Formula & Space group & System & Method & Remark & Result \\
\hline
CaPdNi & Imma, no. 74 & - & r²SCAN & - & density of states within about 0.2 eV of the Fermi level 0.686 states/eV per atom \\
Co₇Pd & P6̄m2, no. 187 & +0.5% (101̄0) biaxial strain & r²SCAN & - & density of states within about 0.2 eV of the Fermi level 0.779 states/eV per atom; spin polarisation near the Fermi level -68.27 %; largest spin moment on one atom 1.896 μB \\
IrO2 & R-3m & - & r2SCAN+rVV10 & doubtful: the average over energy may be far from the value at the Fermi level itself, and can even change the other way & density of states within about 0.2 eV of the Fermi level 0.845 states/eV per atom \\
Ta₂Mo₅ & C2/m, no. 12 & - & r2SCAN+rVV10 & - & density of states within about 0.2 eV of the Fermi level 0.474 states/eV per atom \\
Sc3Au4 & I4/mmm & on the lattice of Sc3Cu4 & LDA & - & density of states within about 0.2 eV of the Fermi level 0.967 states/eV per atom \\
niobium hemicarbide & P3̄m1, no. 164 & - & AM05 & - & density of states within about 0.2 eV of the Fermi level 0.482 states/eV per atom \\
Fe₅Co₃NiPd & Cm, no. 8 & - & v2-sregTM & - & density of states within about 0.2 eV of the Fermi level 0.702 states/eV per atom; spin polarisation near the Fermi level -61.61 %; largest spin moment on one atom 2.856 μB \\
Co₃Cu & P6̄m2, no. 187 & +1.6% biaxial strain in (0001), no Poisson relaxation & GGA-PBEsol & - & density of states within about 0.2 eV of the Fermi level 1.012 states/eV per atom; mean Fermi velocity 2.701 10⁵ m/s; spin polarisation near the Fermi level -65.89 %; largest spin moment on one atom 1.589 μB; energy relative to the unstrained cell 8.579 meV/atom; mean in-plane stress, positive in tension 7.892 GPa \\
4H-metallic silver & P6₃/mmc, no. 194 & shear strain of +1.5% between the [11̄00] and [112̄0] directions & r²SCAN & - & density of states within about 0.2 eV of the Fermi level 0.264 states/eV per atom; mean Fermi velocity 14.41 10⁵ m/s; energy relative to the unstrained cell 0.049 meV/atom; shear stress 0.252 GPa \\
MnAl₂ & P4/mmm, no. 123 & - & r²SCAN & - & density of states within about 0.2 eV of the Fermi level 0.439 states/eV per atom; mean Fermi velocity 5.072 10⁵ m/s; spin polarisation near the Fermi level -25.64 %; shear modulus (Hill average) 71.37 GPa; Young's modulus (Hill average) 169.4 GPa; elastic constant C11 220.7 GPa \\
TiCu₅ & F4̄3m, no. 216 & +0.5% uniaxial deformation along [110] & LDA & - & density of states within about 0.2 eV of the Fermi level 0.708 states/eV per atom \\
Co2Ni2Cu3 & Imm2 & at 16 GPa & vdW-DF2 & - & density of states within about 0.2 eV of the Fermi level 1.009 states/eV per atom; spin polarisation near the Fermi level -66.20 %; largest spin moment on one atom 1.455 μB \\
Ti3GaC & Pm-3m & -1.5% biaxial strain in the (001) plane & r2SCAN-L & - & density of states within about 0.2 eV of the Fermi level 0.615 states/eV per atom; energy relative to the unstrained cell 8.139 meV/atom; mean in-plane stress, positive in tension -6.100 GPa \\
SnSb₃ & I4/mmm, no. 139 & - & GGA-PBEsol & - & density of states within about 0.2 eV of the Fermi level 0.484 states/eV per atom; shear modulus (Hill average) 27.65 GPa; Young's modulus (Hill average) 72.14 GPa; energy relative to the R-3m structure 14.79 meV/atom; Poisson's ratio (Hill average) 0.304; longitudinal speed of sound in a polycrystal 3.732 km/s \\
GaB₂As₂Sb & Imm2, no. 44 & +0.5% (100) biaxial strain & GGA-PBEsol & - & density of states within about 0.2 eV of the Fermi level 0.190 states/eV per atom; energy relative to the unstrained cell 0.675 meV/atom; mean in-plane stress, positive in tension 1.191 GPa \\
ordered MgHf₀.₅Zr₀.₅IrGa & P4̄m2, no. 115 & - & r²SCAN & - & density of states within about 0.2 eV of the Fermi level 0.388 states/eV per atom \\
Sc₅Pt₄Ga & P4/mmm, no. 123 & - & r2SCAN+rVV10 & doubtful & density of states within about 0.2 eV of the Fermi level 0.503 states/eV per atom \\
WSbBi & I4/mmm & - & r2SCAN+rVV10 & - & density of states within about 0.2 eV of the Fermi level 0.411 states/eV per atom \\
CsCl-type indium(II) telluride & - & under 1.5 GPa pressure & LDA & - & density of states within about 0.2 eV of the Fermi level 0.636 states/eV per atom; mean Fermi velocity 8.119 10⁵ m/s \\
Mo₂Ir₃Co₃ & Pm, no. 6 & +0.5% uniaxial deformation along [100] & r²SCAN & - & density of states within about 0.2 eV of the Fermi level 0.468 states/eV per atom; spin polarisation near the Fermi level 15.86 %; largest spin moment on one atom 1.440 μB; energy relative to the unstrained cell 0.335 meV/atom; uniaxial stress, positive in tension 1.877 GPa \\
Sc₄RuCo & I422, no. 97 & under 6 GPa pressure & GGA-PBEsol & - & density of states within about 0.2 eV of the Fermi level 1.010 states/eV per atom \\
ordered Ta₀.₅Nb₀.₅CrMo & Imm2, no. 44 & - & GGA-PBEsol & - & density of states within about 0.2 eV of the Fermi level 1.158 states/eV per atom \\
BaCdO₂ & P4/mmm, no. 123 & - & r²SCAN & - & density of states within about 0.2 eV of the Fermi level 0.159 states/eV per atom; mean Fermi velocity 2.499 10⁵ m/s; shear modulus (Hill average) 41.78 GPa; Young's modulus (Hill average) 109.0 GPa; elastic constant C11 140.3 GPa; elastic constant C12 73.49 GPa \\
Sc₂TaC₂ & C2/c, no. 15 & -3% (001) biaxial strain & HSE & - & density of states within about 0.2 eV of the Fermi level 0.244 states/eV per atom; energy relative to the unstrained cell 30.55 meV/atom; mean in-plane stress, positive in tension -11.91 GPa \\